Calculated properties

According to the study of adsorption in HSE06+D4 (starting from r2SCAN's structures), Sr₄TcO₆ (11-20) in R-3c (slab: large) has an adsorption energy ΔE_H calculated with HSE06+D4 of 0.05 eV.
According to DFT (r2SCAN), Bi5NiPd10Te7 in P3m1 has a density of 9.87 g/cm³, a formation energy with respect to competing phases of 22 meV per atom, an atomization energy per atom of 3.50 eV atom⁻¹ and a total density of states (TDOS) at EF of 0.46 per eV per atom.
As measured, SnSe2 (P-3m1) has a formation enthalpy of -124.7 kJ/mol, or -0.4308 eV/atom (298 K). At the r2SCAN+rVV10 level, 1T-SnSe₂ shows a formation energy of -0.4 eV atom⁻¹.
According to r2SCAN+U+rVV10, Fe₂Cr₃O₁₂ in R-3 has a maximum local magnetic moment of 3.97 μ_B, a spontaneous magnetization of 0.00 T and a FM stabilisation energy against the most favourable competing order of -10.3 meV per magnetic atom.